1. monoclinic As5Ga2In4P in C2, #5: r²SCAN (remark: doubtful: it includes the strain energy of another functional's geometry) formation enthalpy -0.40 eV atom⁻¹
2. trigonal Ag2H6Li in P321, #150: SevenNet-0 (machine-learned potential) (remark: doubtful: it relaxed to a cell whose proportions differ from the given one's by over 8%) formation enthalpy 0.15 eV atom⁻¹